Computed values

## Zr$_2$AlSi$_2$, film, in (100) orientation,, about 8 Å thick (on the ordered crystal's own axes)
N12-SX results
theoretical band gap: 0.0 eV